Simulation summary

## structural model 2 of the SiO<sub>2</sub> film on Si<sub>3</sub>N<sub>4</sub>, N atom (bonded to 3 Si at 1.71 to 1.73 Å; 1.7 Å from the defect's centre; 6.2 Å into the amorphous Si3N4 from the interface) at a Si dangling bond (backed by three N) (charge -1; 5.4 Å into the amorphous Si3N4 from the interface) in a stack
HSE06 ΔSCF results
remark: atoms' shifts narrowly missed their lab check; one small model of the interface; the defect has rebonded away from its first site; not converged with the cell's size
E<sub>B</sub>(N 1s, with defect) − E<sub>B</sub>(N 1s, same atom without defect): -0.36 eV

## a-SiCN:H (39 at.% H, Si<sub>36</sub>N<sub>22</sub>C<sub>28</sub>H<sub>54</sub>), reaction Si-N + HBr → Si-Br + H-N of one molecule with one Si-N bond, at one 1.79 Å bond picked for a low product, with the attacked Si bonded to 4 N, and the leaving N to 3 Si at angles of 112° and 127° to the bond
r2SCAN+rVV10 results
remark: the glass is a bond-switching model
ΔZPE of the pre-reaction complex (vs. free molecule + bare glass): 0.03 eV
zero-point energy correction to the transition-state energy relative to the free gas and the empty glass: -0.02 eV
ΔE<sub>ZPE</sub> for the reaction (starting from the free gas and the empty glass): 0.17 eV

## gas-phase reaction MoOBr2 → MoOBr + Br
a collision-limit estimate on ωB97M-V//PBE0-D3(BJ) with Lindemann falloff results
remark: not checked against measurements
log₁₀ k<sub>ub</sub> (s⁻¹), upper bound at T = 300 °C and p(N<sub>2</sub>) = 100 Pa: -19.4

## gaseous SbH2(SH), name: dihydrido(sulfanyl)antimony
B2GP-PLYP-D3(BJ)//ωB97X-D3(BJ) results
remark: not checked against measurements
vertical ionization energy: 9.50 eV
adiabatic ionisation energy: 8.90 eV
AEA: 0.45 eV
anion VDE: 1.18 eV

## TiCl4 adsorbed on graphite(0001), coverage 0.77 per nm², intact
r2SCAN+rVV10 results
remark: not checked against measurements
adsorption energy (negative if bound): -0.46 eV

## amorphous indium gallium oxide with an atomic In:Ga ratio of 1:1, In atom (bonded to 6 O; 2.69 Å from the defect) at interstitial H (charge -1; as a hydroxyl; nearest metals In at 2.7 Å, In at 2.7 Å, Ga at 2.9 Å, In at 3.0 Å and In at 3.0 Å)
r2SCAN results
remark: such values missed their lab check, which had only other elements; a learned potential made the glass; metals trap two of the electrons, and in HSE06 such forms are almost never as stable as charge +1
C_Q (e²qQ/h) of ¹¹⁵In: -133 MHz
EFG asymmetry parameter η: 0.39

## the gas-phase dissociative electron attachment e⁻ + BCl2(dmp) → BCl(dmp) + Cl⁻, dmp: 3-dimethylaminopropyl
B2GP-PLYP-D3(BJ)//ωB97X-D3(BJ) results
remark: not checked against measurements
thermochemical threshold at 0 K: 1.52 eV

## hydroxylated α-cristobalite SiO<sub>2</sub>(101) (single silanols, 4.9 OH/nm²), band of the O-H stretch of hydrogen-bonded OH bonded to In and Si (one mode per cell) at the reacting site after the step O-H* + InMe3 → O-InMe2* + CH4, 1.6 nm² cell
PBEsol results
remark: such values missed their lab check in r2SCAN+rVV10; the product may have lower forms
ω<sub>harm</sub>: 3361 cm^-1

## InGaZnO<sub>4</sub> in a low-density amorphous state at 4.75 g/cm³, O atom (bonded to 1 In, 1 Ga and 1 Zn; 3.69 Å from the defect) at an O vacancy holding one H (charge +1; as H on metal; the missing O was bonded to 3 In; nearest metals In at 2.0 Å, In at 2.2 Å, In at 2.3 Å, Ga at 3.2 Å and Zn at 3.6 Å)
LAK on r2SCAN geometries results
remark: such values missed their lab check; a learned potential made the glass
C_Q(¹⁷O): 3.54 MHz

## Cu(111) (clean surface), C atom (in C5H5; bonded to H and 2 C) of the adsorbed product of the step RuCp2 → Ru(C5H5)* + C5H5*, coverage 1.14 per nm²
r2SCAN+rVV10 results
remark: the product may have lower forms
bonded C–H distance: 1.09 Å
d_C-C: 1.42 Å
z coordinate relative to the highest non-hydrogen atom of the slab without adsorbate: 2.2 Å

## HfCp2Me2 adsorbed on bare Cu2O(111), coverage 0.81 per nm², reacted: split into HfC11H13 (on Cu and O) and CH3 (on Cu), 1 Hf-C bond opened
HSE06-D3//r2SCAN+rVV10 results
remark: not checked against measurements; the surface is metastable, as it has a lower form; other products may be lower
reactive adsorption energy from the gas (negative if exothermic): -3.25 eV

## monoclinic hafnium(IV) oxide (space group P2<sub>1</sub>/c, #14), N–vacancy defect pair (N<sub>O</sub>–V<sub>O</sub>), charge -1, on the O site with 4 Hf at 2.14 to 2.25 Å, atom: Hf with 5 O at 2.06 to 2.23 Å and 1 N at 2.14 Å, 2.1 Å from the defect
PBEsol ΔSCF on r2SCAN geometries results
remark: such values missed their lab check, which had only other elements; the frozen core may make Hf's shifts 10 to 20% too large
ΔE<sub>B</sub>(Hf 4f) relative to the perfect crystal: -1.03 eV

## hydrogenated amorphous silicon carbide (a-SiC:H, 42 at.% H, Si<sub>40</sub>C<sub>44</sub>H<sub>60</sub> cell), reaction Si-CH3 + H2 → Si-H + CH4 of one molecule with one Si-CH3 bond, at one 1.89 Å bond picked for a low transition state, with the attacked Si bonded to 3 C and 1 Si, and the leaving C to 3 H and 1 Si at angles of 107°, 107° and 119° to the bond, in the product
r2SCAN+rVV10 results
remark: the glass is a bond-switching model
d(Si–H) between the attacked atom and the attacking atom from the molecule: 1.49 Å

## CHCCHC adsorbed on Co(0001)
RPBE//rev-vdW-DF2 results
remark: the same calculation in rev-vdW-DF2 missed its lab check
formation energy referenced to gas-phase CH<sub>4</sub> and H<sub>2</sub>: 6.24 eV

## amorphous gallium zinc oxide with an atomic Ga:Zn ratio of 2:1, O atom (bonded to 3 Ga; 2.92 Å from the defect) at interstitial H (charge -1; as a hydroxyl; nearest metals Ga at 2.4 Å, Ga at 2.4 Å, Ga at 2.5 Å, Ga at 2.5 Å and Ga at 2.6 Å)
r2SCAN results
remark: not checked against measurements; a learned potential made the glass; metals trap two of the electrons, and in HSE06 such forms are almost never as stable as charge +1; without the cell's charged background, about 0.2 eV higher per unit of positive charge; with the core hole its sign may differ
ΔE<sub>B</sub>(O 1s, initial state) with respect to the pristine-film O average: 0.10 eV
initial-state O 1s core-level shift (CLS) from the same atom's binding energy in the pristine structure: 0.17 eV

## amorphous Al<sub>2</sub>O<sub>3</sub> film surface with an areal OH density of 7.2/nm², 1-hexyne adsorbed, 1.11 nm² cell
ωB97M-V//r2SCAN+rVV10 results
remark: not checked against measurements; includes a surface proton's move; one patch of a glass that a learned potential made; the slab has a lower form
molecular adsorption energy (negative if bound): -0.93 eV

## Ni6/W(110), unreacted with the surface
r2SCAN+rVV10 results
remark: this method missed its lab check
energy of the heaped or upright form less the flat-lying form: 1.39 eV

## cubic indium monophosphide (space group F-43m, #216), Mg in an interstitial position (Mg<sub>i</sub>), charge +2, no free-carrier scattering, 1e20 defects/cm³
HSE06 (partly with r2SCAN force constants) + T-matrix and Boltzmann transport results
remark: the same calculation in r2SCAN missed its lab check on dopants that give free carriers; the defect's scattering is probably a little low
LTC at room temperature with the defect modelled as massless and altering only the interatomic force constants: 35.2 W/mK

## tetragonal (P42/nmc) ZrO2 with Er on 6.25% of the cation sites and compensating vacancies on 1.56% of the O sites, clamped to the polar phase's (111) plane at +2% biaxial strain, in its own lowest orientation, one quasi-random Zr30Er2O63 cell
PBEsol results
remark: not checked against measurements; the tetragonal cell is distorted, and is tetragonal only on average
smallest of the three pseudocubic lattice parameters: 5.112 Å
length of the middle pseudocubic axis: 5.131 Å
longest edge of the pseudocubic cell: 5.221 Å

## amorphous indium zinc oxide with an atomic In:Zn ratio of 5:1, Zn atom (neighbours O at 1.82, 1.91, 1.99 and 2.25 Å; nearest metal Zn at 2.88 Å; 2.77 Å from the defect) at interstitial H (charge +1; as a hydroxyl; nearest metals Zn at 2.6 Å, In at 2.7 Å, Zn at 2.8 Å, In at 2.9 Å and In at 3.2 Å)
LAK on r2SCAN geometries results
remark: such values missed their lab check; a learned potential made the glass
C_Q (e²qQ/h) of ⁶⁷Zn: -38.5 MHz
EFG asymmetry parameter η: 0.87

## gas-phase dissociative electron attachment e⁻ + Me2SO2 → CH3SO2CH2 + H⁻, parent molecule: dimethyl sulfone
r2SCAN-D4//ωB97X-D3(BJ) results
remark: not checked against measurements
thermochemical threshold at 0 K: 3.53 eV

## HCOOH/(2×1)-O/Mo(110) with half a monolayer of threefold-site O, coverage 0.89 per nm², intact
r2SCAN+rVV10 results
remark: at best metastable, as a reacted form is lower in r2SCAN+rVV10
shortest O(adsorbate)-Mo(surface) bond length: 2.20 Å
d<sub>min</sub>(H···O) of O-H···O hydrogen bonds, adsorbate H to acceptor: 1.44 Å
largest change in d(O–H) from the free to the adsorbed molecule: 0.089 Å
largest change in d(C–O) from the free to the adsorbed molecule: -0.068 Å
largest change in d(C–H) from the free to the adsorbed molecule: -0.006 Å

## Br loss from TaBr<sub>4</sub>* to give TaBr<sub>3</sub>* and Br* on the N-terminated (10-11) facet of epsilon-TaN
RPBE//rev-vdW-DF2 results
remark: this method puts whole depositions too far uphill
reaction energy with each species adsorbed separately: -0.64 eV

## an isolated pair of neutral Br and W atoms, lowest electronic state found, classical scattering by the repulsive part of the potential, by centre-of-mass energy
scalar-relativistic PBE0 results
remark: not checked against measurements
transport cross section at 100 eV: 4.92 Å²
transport cross section at 300 eV: 3.15 Å²
transport cross section at 1000 eV: 1.76 Å²
transport cross section at 3000 eV: 0.982 Å²

## gas-phase dissociative ionization e⁻ + MoMeF5 → MoF5 + CH3⁺ + 2 e⁻
r2SCAN-D4//ωB97X-D3(BJ) results
remark: not checked against measurements
thermochemical threshold at 0 K: 11.37 eV

## Cu/Ru(0001) (single adatom, 1.5% biaxial tensile strain)
transition-state theory on r2SCAN+rVV10 results
remark: not checked against measurements; only a scale, as the barrier is under 3 kT
Γ<sub>hop</sub> per path in the easiest direction at 400 °C: 2e+11 s⁻¹

## polar Pca2₁ Hf<sub>0.5</sub>Zr<sub>0.5</sub>O<sub>2</sub> with cation-site fractions of 3.12% Ge and 3.12% Ti, stress-free, one quasi-random Hf15Zr15GeTiO64 cell, single domain, axis 1 the long one and 3 along the polarization as counted from fluorite
r2SCAN+rVV10 results
e33 (clamped-ion): 0.62 C/m²
internal-strain contribution to the piezoelectric constant e33: -2.48 C/m²
clamped-ion elastic modulus C33: 444 GPa

## gas-phase reaction AsH2Br → AsH2 + Br
r2SCAN-D4//PBE0-D3(BJ) results
enthalpy of bond dissociation at 298 K: 255.5 kJ mol⁻¹

## tungsten silicide (space group I4/mmm, #139), C11b structure, in compression along [100], other stresses relaxed
r2SCAN results
stiffness of the softest long-wavelength acoustic mode at 8% compressive strain: 144.3 GPa
stiffness of the softest long-wavelength acoustic mode at 10% compressive strain: 126.8 GPa

## gas-phase reaction Ga(acac) + H2O → Ga(OH) + Hacac, acac: acetylacetonato
transition-state theory on CCSD(T)//ωB97M-V results
remark: not checked against measurements; the saddle lies below the separated products; the barrier from the reactants' complex may be much higher
log10 of the reaction frequency per molecule (s⁻¹) in 100 Pa of co-reactant at 200 °C: 0.3
log10 of the reaction frequency per molecule (s⁻¹) in 100 Pa of co-reactant at 300 °C: 0.7
log10 of the reaction frequency per molecule (s⁻¹) in 100 Pa of co-reactant at 400 °C: 1.0

## wurtzite Zn0.67Mg0.33O with uncompensated vacancies on 2.08% of the O sites, stress-free, one quasi-random Zn32Mg16O47 cell, uniform polarization reversal through the layered hexagonal structure
PBEsol results
remark: not checked against measurements
polarization reversal barrier: 60.3 meV per formula unit
energy of the switched state relative to the initial state, with the dopant sites unchanged: 0.2 meV per formula unit
ferroelectric polarization P<sub>s</sub> along c, half of the total reversal 2P_s: 83.1 μC/cm2

## the product complex of the gas-phase protolysis Co(tmeda)Cl2 + HI → Co(tmeda)ClI + HCl, quartet; tmeda: tetramethylethylenediamine
PBE0-D3(BJ)//ωB97X-D3(BJ) results
remark: not checked against measurements
enthalpy change from the free reactants at 298 K: -54.3 kJ mol⁻¹